ZnCrP2O7 (space group P-1, triclinic) by r2SCAN+U -> mean Zn on-site force constant 125 N/m, mean Cr on-site force constant 211 N/m, mean P on-site force constant 1010 N/m, mean O on-site force constant 366 N/m
LaSi3N5 (space group P212121, orthorhombic) by DFT (r2SCAN) -> mean La on-site force constant 153 N/m, mean Si on-site force constant 578 N/m, mean N on-site force constant 392 N/m
LaGe5 (space group Immm, orthorhombic) by DFT (r2SCAN) -> mean La on-site force constant 86 N/m, mean Ge on-site force constant 78 N/m
stannite-type Cu2ZnGeTe4 by r2SCAN+rVV10 -> mean Cu on-site force constant 79 N/m, mean Zn on-site force constant 80 N/m, mean Ge on-site force constant 150 N/m, mean Te on-site force constant 130 N/m
Mg3HgS4 (space group Pmn21, orthorhombic) by DFT (r2SCAN) -> mean Mg on-site force constant 111 N/m, mean Hg on-site force constant 70 N/m, mean S on-site force constant 123 N/m
BaSr11Al4O16F4 (space group P422, tetragonal) by DFT (r2SCAN) -> mean Ba on-site force constant 109 N/m, mean Sr on-site force constant 128 N/m, mean Al on-site force constant 454 N/m, mean O on-site force constant 177 N/m, mean F on-site force constant 79 N/m
ZnNiSnO4 (space group Imma, orthorhombic) by r2SCAN+U -> mean Zn on-site force constant 150 N/m, mean Ni on-site force constant 215 N/m, mean Sn on-site force constant 442 N/m, mean O on-site force constant 214 N/m
MnN4H8Cl2 (space group C2/m) by r2SCAN+rVV10 -> mean Mn on-site force constant 121 N/m, mean N on-site force constant 753 N/m, mean H on-site force constant 271 N/m, mean Cl on-site force constant 44 N/m